Simulation summary

Y2ZnAl (Fm-3m), Ag substituting for Zn, 1 in 8; PET-OMat-S (machine-learned potential); substitutional energy 0.16 eV